At the LAK on r2SCAN geometries level, an O atom (bonded to 4 Ga at 1.90 to 2.13 Å) in a-In-Ga-O (cation ratio In:Ga = 1:5) (undefected host, quenched structure no. 5) (remark: such values missed their lab check; a learned potential made the glass) shows a quadrupole coupling C_Q of ¹⁷O of -2.71 MHz.